## β-silver molybdate
r2SCAN+U+rVV10 results
ρ: 6.32 g/cm^3
E<sub>compound</sub> − E<sub>competing</sub> phases: -13 meV per atom
observed: density = 6.18 g/cm³ (cubic, 298 K)

## rhombohedral magnesium aluminum oxide (MgAl<sub>30</sub>O<sub>45</sub>) (No. 146)
r2SCAN results
ρ: 3.86 g/cm^3
E<sub>compound</sub> − E<sub>competing</sub> phases: 36 meV per atom
atomisation energy per atom: 6.36 eV per atom

## trigonal scandium zirconium nitride (ScZr<sub>2</sub>N) (No. 164)
r2SCAN results
ρ: 5.56 g/cm^3
E<sub>compound</sub> − E<sub>competing</sub> phases: 52 meV per atom
atomisation energy per atom: 6.09 eV per atom
total density of states (TDOS) at E<sub>F</sub>: 0.41 per eV per atom

## Bi4TiSi2O12 (I-42d)
r2SCAN results
ρ: 6.54 g/cm^3
E<sub>compound</sub> − E<sub>competing</sub> phases: 24 meV per atom
atomisation energy per atom: 5.20 eV per atom

## monoclinic iridium platinum indium sulfide (Ir<sub>2</sub>PtIn<sub>2</sub>S<sub>2</sub>) (No. 12)
HSE06 results
ρ: 11.34 g/cm^3

## Ru2GaAlGe (I41/amd)
r2SCAN-L results
ρ: 8.84 g/cm^3
total density of states (TDOS) at E<sub>F</sub>: 0.14 per eV per atom

## rhombohedral magnesium vanadium sulfide (MgVS<sub>2</sub>) (No. 166)
r2SCAN+rVV10 results
ρ: 3.47 g/cm^3
E<sub>compound</sub> − E<sub>competing</sub> phases: 65 meV per atom
atomisation energy per atom: 4.68 eV per atom

## monoclinic GaAs<sub>3</sub>O<sub>9</sub> (No. 14)
r2SCAN results
ρ: 3.79 g/cm^3
E<sub>compound</sub> − E<sub>competing</sub> phases: 32 meV per atom
atomisation energy per atom: 4.23 eV per atom